Calculated properties

crystal, space group, case, functional, remark, result, experiment
tetragonal Sc₅CoNi₄(110) surface, P4/mmm, 6.6 Å film, HISS, -, computed band-gap energy 0.00 eV, -
BaMgAsH, P3m1, -, DFT-PBEsol, -, elastic-constant Debye temperature T_D 295.1 K, -
Hf2NiZnN, P4/nmm, "(100) surface, 6.8 Å film", DFT-HSE06, doubtful: it includes the strain energy of another functional's geometry, surface energy γ 1.76 J m⁻², -
monoclinic Pb₅S₂Se₂Te, Cm, "Pb-site Sn (next to 3 S and 3 Se), 1 in 15", DFT-PBEsol, -, energy of substitution 0.23 eV, -
triclinic AsNbO₄, P1̄, -, r²SCAN+D3(BJ), -, computed band-gap energy 2.97 eV, -
Mg3Zn8Al, R3m, -, PET-OMat-S (machine-learned potential), -, bulk modulus B 64 GPa, -
TaW7, Pm-3, "Hf substituting for Ta, 1 in 8", DFT-PBEsol, -, energy of substitution 0.70 eV, -
orthorhombic InAl₄PAs₄, Imm2, "Al-site Ga (site 2 of 4), 1 in 20", SOGGA, doubtful: it includes the strain energy of another functional's geometry, energy of substitution 0.16 eV, -
tetragonal In₂S₃, -, "S-site Sb (site 1 of 3), 1 in 24", DFT (LDA), doubtful: it includes the strain energy of another functional's geometry, energy of substitution 2.69 eV, -
La3Pt4Cd4, Immm, -, BEEF-vdW, doubtful: it includes the strain energy of another functional's geometry, ΔH_f -0.77 eV atom⁻¹, -
rhombohedral Rh₃In₄(0001) surface, R3̄m, 14.5 Å film, PET-OMAD-S (machine-learned potential), -, surface energy γ 1.07 J m⁻², -
monoclinic Ta₄CN(010) surface, C2/m, 9.3 Å film, MACE-MPA-0 (machine-learned potential), -, surface energy γ 2.73 J m⁻², -
rhombohedral AlIn₂Ga₃PAs₅, R3, -, r²SCANh, doubtful: it includes the strain energy of another functional's geometry, In₃Ga₃PAs₅–Al₃Ga₃PAs₅ mixing energy (R3 endmembers as reference) -0.662 meV atom⁻¹, -
AlCl₃, -, "Al-site Sn in a sheet, 1 in 8", DFT-PBEsol, -, total spin moment per cell 1 Bohr magnetons; maximum local spin moment 0.281 Bohr magnetons, -
rhombohedral Y₄PdZn₂Al(101̄0) surface, R3̄m, 4.3 Å film, DFT-r2SCAN, -, "near-Fermi-level density of states (DOS, window half-width ≈ 0.2 eV) 1.118 states/eV per atom", -
rhombohedral Ni₈SiGe₇, R3, -, OFR2, doubtful: it includes the strain energy of another functional's geometry, NiSi–NiGe mixing energy (P213 endmembers as reference) 5.140 meV atom⁻¹, -
rhombohedral SrPdF₆(112̄0) surface, R3̄m, 10.9 Å film, DFT-HSE06, -, conduction band minimum below the vacuum level 6.17 eV, -
monoclinic Zn₂Si₂PSbAs₂, C2, -, DFT-r2SCAN, doubtful: it includes the strain energy of another functional's geometry, Zn₂Si₂PAs₃–Zn₂Si₂PSb₃ mixing energy (C2 endmembers as reference) 11.62 meV atom⁻¹, -
cubic TaW₂Mo, Fm3̄m, -, EAM (force field), -, G_Hill 123.3 GPa; Hill-averaged Young's modulus 320.3 GPa; elastic stiffness coefficient c11 419.9 GPa; elastic stiffness coefficient c12 187.1 GPa; elastic stiffness coefficient c44 128.2 GPa; VRH Poisson's ratio 0.298, -
monoclinic Cu₂Al₂SSe₃, C2, "Se-site Te (site 2 of 2), 1 in 18", DFT-HSE06, -, computed widest band gap in the vicinity of the Fermi level 2.408 eV; computed energy gap between occupied and unoccupied states 2.408 eV, -
tetragonal TaNb₂Mo₅(100) surface, I4/mmm, 4.5 Å film, DFT-PBEsol, -, surface energy γ 2.95 J m⁻², -
monoclinic GeSi₃, Pm, "Ge-site As (next to 4 Si), 1 in 8", DFT (LDA), -, computed energy gap between occupied and unoccupied states 0.000 eV, -
hexagonal MoTe₂, P6̄m2, "2D sheet, 3 layers", DFT-HSE06, doubtful, E_vac − E_VBM 5.17 eV, "MoTe2 (P63/mmc): ionisation energy 4.9 eV ((0001) face, photoemission)"
SrAgTeF, P4/nmm, -, OFR2, doubtful: it includes the strain energy of another functional's geometry, ΔH_f -1.99 eV atom⁻¹, -